Computed values

When Sn4Si3GeO16 in Imm2 is calculated with DFT-LDA (remark: doubtful: it includes the strain energy of another functional's geometry), the ΔE$_{mix}$ vs. Immm SnGeO$_4$ and Immm SnSiO$_4$ is -5.909 meV/atom.

We ran DFT (PBE) on ordered Sn$_{0.5}$Si$_{0.125}$Ge$_{0.375}$O$_2$ in Imm2 (remark: doubtful: the cell and its end members may not have kept one structure) and found that its ΔE$_{mix}$ vs. Immm SnGeO$_4$ and Immm SnSiO$_4$ is 4.447 meV/atom.

When ordered Sn$_{0.5}$Si$_{0.25}$Ge$_{0.25}$O$_2$ in Immm is calculated with DFT-LDA (remark: doubtful: it includes the strain energy of another functional's geometry), the ΔE$_{mix}$ vs. Immm SnGeO$_4$ and Immm SnSiO$_4$ is -9.759 meV/atom.